First-principles data

- tetragonal ZrOS (space group P4/nmm), neutral O interstitial, 24-atom cell: PBE0@PBE theoretical largest gap near EF 2.802 eV, theoretical gap between the highest occupied and lowest unoccupied levels 2.802 eV
- spinel Ni₂GeO₄: rigid-ion Morse (force field) volume 10.1 Å³ per atom
- ordered Ga₀.₄Al₀.₆As, (100)-oriented slab, about 8 Å thick ({110} on the underlying cubic axes): PBE0@PBE theoretical band gap Eg 2.44 eV
- Cu₂PBr (space group R3m): PBE DOS near EF (about ±0.2 eV) 0.520 states/eV per atom, mean magnitude of the group velocity on the Fermi surface 4.269 10⁵ m/s
- cubic SrF₂ (space group Fm3̄m): PBEsol formation enthalpy -3.94 eV atom⁻¹; vs measured: formation enthalpy -289 kcal/mol, or -4.177 eV/atom (298 K)
- AlN, sheet: PBE VBM depth below vacuum 5.32 eV
- CdSe, (101̄0)-oriented slab, about 15 Å thick: PBE+D3(BJ) theoretical minimum direct band gap 1.109 eV
- SnPbS₂, 2D form: PBEsol cell parameter a 4.111 Å, mean nearest-neighbour (NN) spacing 2.596 Å, vertical distance between the top and bottom atoms 2.843 Å, average distance between each S atom and its closest neighbour 2.596 Å